DFT results

tetragonal Sn(110)/tetragonal CuAl<sub>2</sub>(110) interface
functional: r2SCAN+rVV10
work of separation per unit area: 1.67 J m-2
shortest nearest-neighbour distance across the interface: 2.61 Å
contact potential: 0.0576 eV

tetragonal CaO<sub>2</sub>(001)/hexagonal WSe<sub>2</sub>(0001) interface
functional: r2SCAN+rVV10
work of separation per unit area: 0.359 J m-2
shortest nearest-neighbour distance across the interface: 2.96 Å
interface dipole: -0.183 eV

F-43m VFeSb(110) on Fm-3m ZrO2(110)
functional: r2SCAN+rVV10
work of separation per unit area: 1.75 J m-2
shortest nearest-neighbour distance across the interface: 1.86 Å
interface dipole: 1.41 eV

bct In(101)/hexagonal Si<sub>3</sub>N<sub>4</sub>(10-10) interface
functional: r2SCAN+rVV10
remark: this method failed a lab check: work of separation
work of separation per unit area: 1.58 J m-2